1. the gas-phase protolysis B(CH3)3 + HI → BI(CH3)2 + CH4: PW6B95-D3(BJ)//ωB97X-D3(BJ) (remark: the same calculation in ωB97M-V missed its lab check on activation energies) ΔH‡(298 K) relative to separated reactants on the singlet surface 61.3 kJ mol⁻¹
2. RuCp2 adsorbed on bare tetragonal SrTiO3(001), SrO-ended, molecular adsorption, coverage 0.83 nm⁻²: r²SCAN+rVV10 (remark: the real surface's reconstruction is left out) Bader net charge on the adsorbed molecule or its fragments -0.10 e, shift in the local vacuum level above the surface upon adsorption 0.08 eV
3. amorphous gallium zinc oxide with an atomic Ga:Zn ratio of 1:5, Zn atom (neighbours O at 1.95, 1.99 and 2.01 Å; H at 1.74 Å; nearest metal Zn at 2.89 Å; 1.74 Å from the defect) at an O vacancy holding one H (charge 0; as H on metal; the missing O was bonded to 1 Ga and 2 Zn; nearest metals Ga at 1.6 Å, Zn at 1.9 Å, Zn at 1.9 Å, Zn at 2.9 Å and Ga at 3.2 Å): HSE06 on r²SCAN geometries (remark: a learned potential made the glass; it may ionize in a larger cell; this form is never the stable one in HSE06) s-channel spin population in the atom's projector augmented-wave sphere -0.004 electrons, on-site p spin magnetisation within the PAW radius 0.002 electrons, spin-up minus spin-down d occupation in the atom's PAW sphere 0.017 electrons
4. gas-phase reaction PtF4 → PtF3 + F: CCSD(T)//PBE0-D3(BJ) (remark: not checked against measurements; the program warned about an electronic state; spin-orbit coupling is treated only roughly) heat of reaction, ΔH, at 298 K 269.8 kJ mol⁻¹
5. amorphous Ga-Zn oxide (Ga:Zn = 2:1), Ga atom (bonded to 5 O; 3.59 Å from the defect) at an O vacancy holding one H (charge +1; as H on metal; the missing O was bonded to 3 Ga; nearest metals Ga at 1.7 Å, Ga at 2.1 Å, Ga at 3.0 Å, Ga at 3.0 Å and Zn at 3.1 Å): DFT-r2SCAN (remark: such values missed their lab check; a learned potential made the glass) ⁷¹Ga quadrupole coupling constant (C_Q) 18.7 MHz, EFG asymmetry parameter η 0.57
6. VN [P-6m2], platinum diffusing by the vacancy mechanism, substitutional on the V site, paired with a V vacancy, chemical potentials limited by the elemental phases or spontaneous vacancy formation, competing compounds neglected: DFT-r2SCAN (remark: this method missed its lab check; a structure wasn't relaxed in its final electronic state; diffusion in real samples may be far faster) activation energy of diffusion with equilibrium vacancies, V-rich 6.54 eV, activation energy of diffusion with equilibrium vacancies, N-rich 3.83 eV
7. 2×1-reconstructed Si(100) slab with both atoms of every dimer singly F-terminated, O atom (in C5H2F6O2; bonded to H and C; donating an H bond to O) of reacted hexafluoroacetylacetone (enol) (inserted into a surface Si-Si bond), adsorbed at a surface density of 0.85 × 10¹⁴ per cm²: r²SCAN ΔSCF on r²SCAN+rVV10 geometries (remark: its lab check passed, but had no case like this; other products may be lower) O 1s BE (vs. E_vac of the adsorbate-free surface, one-point calibration to experiment) 539.28 eV
8. tetragonal GeO2, mercury incorporated on the germanium sublattice, charge 0, spin 1, about D2h symmetry, nucleus: O with 2 Ge at 1.84 to 1.87 Å and 1 Hg at 2.08 Å, 2.08 Å from the atom with the most spin, mean of 4 alike: DFT-HSE06 spin-up minus spin-down p occupation in the atom's PAW sphere 0.205 electrons
9. C substituting for O, with extra H, close to the interface of amorphous Al2O3 with bixbyite-type In2O3(001), at a depth of 2.5 Å from interface 1 in bixbyite In2O3: DFT-r2SCAN (remark: one site in one model; a metastable level in HSE06; the passivant doesn't stay bonded at the defect; includes a wider rearrangement of the stack; its depth differs with its charge; the same calculation in HSE06 missed its lab check) ε(+4/+3) − E_VBM of bixbyite In2O3 0.55 eV
10. Si on Hf's site near the interface of orthorhombic Hf0.5Zr0.5O2(100) on amorphous SiO2, 0.1 Å into the amorphous SiO2 from interface 1, at a site bonded to 6 O, Fermi level at the VBM of orthorhombic Hf0.5Zr0.5O2, against Si and hcp Hf: HISS (remark: one site in one model; includes a wider rearrangement of the stack; not converged with the cell's size; a hybrid's energy for a metal is a doubtful reference; not checked against measurements) defect formation energy E_f for q = 0 2.67 eV, defect formation energy E_f for q = -1 8.87 eV, defect formation energy E_f for q = -2 14.40 eV
11. anatase (TiO2), cobalt incorporated on the titanium sublattice, charge +1, spin 1, about Cs symmetry, nucleus: O with 1 Co at 1.85 Å and 2 Ti at 1.97 Å, 1.85 Å from the atom with the most spin: DD-PBE0 on HSE06 geometries (remark: a lower, rearranged state exists) a_iso(¹⁷O) -1.17 MHz, axial component of the ¹⁷O hyperfine tensor, (A∥ − A_iso)/2 -3.60 MHz, ¹⁷O quadrupolar coupling constant C_Q -5.84 MHz, spin-up minus spin-down electron count in the atom's Voronoi cell 0.026 electrons
12. ZrC [Fm-3m], rhodium incorporated on the zirconium sublattice: PBEsol on r²SCAN geometries (remark: not checked against measurements) solution energy of Rh relative to bulk Rh and bulk Zr 4.50 eV
13. AlN, titanium incorporated on the aluminum sublattice, q = -1, spin state 2S = 2: DFT-PBEsol radial distance R of the 3 nearest N atoms from Ti 2.02 Å, stretching force constant between titanium and each of its 3 nearest nitrogen atoms 10.3 eV/Å², 4th shortest Ti–N interatomic distance 2.22 Å, bond-stretching force constant k between Ti and its 4th closest N atom 4.6 eV/Å²
14. TiN [Fm-3m], periodically ordered alloy containing 1 Ta_Ti per 8 Ti lattice sites, neutral Ti7TaN8 cell of symmetry Fm-3m: DFT-PBEsol average cell edge a reduced to the host unit cell 4.229 Å
15. α-cristobalite SiO2(101) surface with 4.9 single silanol groups/nm², reaction O-H* + BCl3 + NH3 → O-BCl2* + NH3·HCl (first ligand exchange), cell area 1.63 nm²: r²SCAN+rVV10 (remark: the saddle covers only a later part of the step; charges from the smooth valence density) effective Bader charge at the TS geometry of the O atom taking part in the reaction -1.62 e, effective Bader charge at the TS geometry of the H atom taking part in the reaction 0.56 e, effective Bader charge at the TS geometry of the B atom taking part in the reaction 2.20 e, effective Bader charge at the TS geometry of the Cl atom taking part in the reaction -0.74 e, effective Bader charge at the TS geometry of the N atom taking part in the reaction -1.32 e
16. reaction MoO2(acac)2(g) + H2(g) → Mo(s) + 6 CO(g) + 4 CH4(g), acac: acetylacetonate: RPBE//rev-vdW-DF2 (remark: this method missed its lab check, putting depositions too far uphill) E_elec(products) − E_elec(reactants) 4.05 eV, free energy change of the reaction at 200 °C, 1 bar of each gas -2.33 eV, free energy change of the reaction at 300 °C, 1 bar of each gas -3.55 eV, free energy change of the reaction at 400 °C, 1 bar of each gas -4.75 eV
17. alpha-Al2O3 [R-3c], carbon incorporated on the oxygen sublattice, 1×10^20 uncharged defects per cm³, each with 2 unpaired electrons: HSE06 (partly with r²SCAN force constants) + T-matrix and Boltzmann transport (remark: the same calculation in r2SCAN missed its lab check; leaves out scattering by the defect's spin or reorientation) lattice thermal conductivity perpendicular to the c axis at 300 K 34.6 W/m·K, κ_ph(300 K) along c 36.0 W/m·K
18. Pb_1 on Rh(110): DFT-PBEsol energy change when the adatom swaps with a surface atom 0.738 eV
19. amorphous indium gallium oxide with an atomic In:Ga ratio of 1:2, Ga atom (neighbours O at 1.88, 1.89, 1.93 and 2.16 Å; H at 1.61 Å; nearest metal In at 2.99 Å; 1.61 Å from the defect) at an O vacancy holding two H (charge 0; as two H on metals; the missing O was bonded to 3 Ga; nearest metals Ga at 1.9 Å, Ga at 2.3 Å, Ga at 2.7 Å, Ga at 3.0 Å and Ga at 3.3 Å): HSE06 on r²SCAN geometries (remark: such values missed their lab check; a learned potential made the glass; includes a lasting rearrangement of the glass) ⁷¹Ga quadrupole coupling constant (C_Q) -18.9 MHz, EFG asymmetry parameter η 0.55
20. MgZnO2 in space group Pmc2₁ with 1.56% Cl substitution on the O sublattice, 6.6×10²⁰ cm⁻³, ordered alloy, periodic array of neutral dopants, site beside 2 Mg and 2 Zn, at the undoped r2SCAN lattice, site symmetry m, no spin-orbit coupling: DFT-r2SCAN (remark: not checked against measurements; another form is close in energy, and other methods may prefer it) M_rms·V_cell for dopant scattering of electrons (q = 0.56 Å⁻¹, states 0.78 eV from E_c) 47 eV Å³
21. bixbyite In2O3 [Ia-3], Mg on In's site next to Zn on In's site, charge -1, spin 1/2, on the In site with 6 O at a mean 2.18 Å and the In site with 6 O at a mean 2.19 Å, about C1 symmetry, nucleus: In with 6 O at 2.15 to 2.20 Å, 2.17 Å from the atom with the most spin: PBEsol on HSE06 geometries (remark: this charge is never the stable one; the isotropic part lacks core polarization) isotropic part of the ¹¹⁵In hyperfine interaction -118 MHz, b(¹¹⁵In) (A∥ = a + 2b) -2.47 MHz
22. anatase TiO2 (I41/amd) with W on 6.25% of the Ti sites (1.8×10²¹ cm⁻³), periodic array of neutral dopants, at the undoped r2SCAN lattice, no spin-orbit coupling: TASK on r²SCAN geometries (remark: not checked against measurements) energy shift of the top of the valence band on doping, with the cores of the host atoms lined up -0.169 eV, unfolded weight at the valence band edge E_v 98 %, projection of the VBM state onto W 0.2 %, E_v(minority spin) − E_v(majority spin) -0.005 eV, shift of the conduction band minimum on doping, referenced to the host atomic cores -0.145 eV, retained spectral weight at the conduction band minimum (CBM) 51 %
23. 4H-SiC, complex formed by nitrogen incorporated on the carbon sublattice and magnesium incorporated on the silicon sublattice, 4H polytype, charge +1, spin 1, on the hexagonal site of C and the quasi-cubic site of Si, about Cs symmetry, nucleus: N with 3 Si at 1.83 Å and 1 Mg at 2.04 Å, part of the defect, 3.48 Å from the atom with the most spin: r²SCAN on HSE06 geometries (remark: in a test radical the isotropic part was over 25% off the all-electron value) isotropic hyperfine parameter A_iso of ¹⁴N -0.09 MHz, ¹⁴N anisotropic hyperfine constant b (A∥ = a + 2b) -0.14 MHz
24. monoclinic HfO2 [P21/c], complex formed by copper at an interstitial site and silicon incorporated on the hafnium sublattice, charge +2, spin 1/2, about C1 symmetry, nucleus: Hf with 7 O at 2.04 to 2.26 Å, 3.97 Å from the atom with the most spin: DD-PBE0 on HSE06 geometries (remark: hardly checked against measurements for such a metal; the isotropic part lacks core polarization) Hf-177 isotropic HFCC 2.73 MHz, ¹⁷⁷Hf anisotropic hyperfine parameter b (A∥ = a + 2b) 0.80 MHz
25. amorphous indium zinc oxide with an atomic In:Zn ratio of 2:1, O atom (bonded to 2 In and 2 Zn at 1.89 to 2.21 Å), sample 6, generated by quenching, no defect introduced: HSE06 on r²SCAN geometries (remark: such values missed their lab check; a learned potential made the glass) ¹⁷O QCC (C_Q) 2.74 MHz
26. gas-phase protolysis Ti(NH2)2CpCl + NH3 → Ti(NH2)3Cp + HCl: ωB97X-D3(BJ) length of the newly formed Ti–N bond in the first product 1.90 Å, Mayer bond order of the new Ti-N bond in the first product 1.17, Hirshfeld charge q(Ti) in the first product 0.46 e, distance between the newly bonded H and Cl atoms in the second product 1.28 Å, Mayer bond order (MBO) of the newly formed H–Cl bond in the second product 0.99
27. WSe2 [P63/mmc], 2H polytype, in shear on (0001) along [1-100], other stresses relaxed: optB88-vdW (remark: the same calculation in r2SCAN+rVV10 missed its lab check) theoretical strength in shear τ_th (first local maximum of the Cauchy stress) 0.42 GPa
28. bare Ta(110) surface, ordered monolayer of the amine C12H27N (R-NH2 → RNH2*, R = dodecyl), coverage 5.21 molecules nm⁻², 2 per surface cell: rev-vdW-DF2 (remark: this kind of calculation missed its lab check; such tilts were far too large) mean polar angle of the tail axes w.r.t. the surface normal 24 °
29. amorphous indium gallium zinc oxide with an atomic ratio of In:Ga:Zn = 3:1:1, Ga atom (bonded to 4 O; 1.80 Å from the defect) at an O vacancy (charge +2; the missing O was bonded to 2 In and 1 Ga; nearest metals Ga at 1.8 Å, In at 2.0 Å, In at 2.5 Å, In at 3.4 Å and Zn at 3.5 Å): DFT-r2SCAN (remark: such values missed their lab check; a learned potential made the glass; includes a lasting rearrangement of the glass) ⁷¹Ga quadrupole coupling constant (C_Q) 17.6 MHz, EFG asymmetry parameter η 0.20
30. tetragonal (P42/nmc) ZrO2 with V on 12.5% of the cation sites and N on 6.25% of the anion sites, stress-free, one quasi-random Zr28V4O60N4 cell: DFT-r2SCAN (remark: the same calculation in r2SCAN+rVV10 missed its lab check; the polar phase is strongly distorted; a more distorted form of the stress-free polar phase is lower; the tetragonal cell is distorted, and is tetragonal only on average) ΔE relative to the polar Pca2_1 phase -12.9 meV per formula unit
31. gaseous LaCp(SiH3), name: (cyclopentadienyl)(silyl)lanthanum: ωB97M-V//ωB97X-D3(BJ) (remark: not checked against measurements; a ground state's spin is unsure; spin-contaminated) AEA 0.80 eV
32. SiH2I2 adsorbate on the Si-terminated (011) surface of PtSi (axis setting b < a < c) precovered with 5.1 F atoms per nm², supercell area of 1.58 nm²: rev-vdW-DF2 (remark: this method missed its lab check on clean surfaces; it may split as it lands; it binds differently on the clean surface) change in adsorption energy relative to the clean surface (positive = weaker binding) 0.13 eV